First-principles data

We ran r2SCAN meta-GGA on Ru2PtAl4 [I4/mmm] and found that its average volume per atom is 14 Å^3/atom.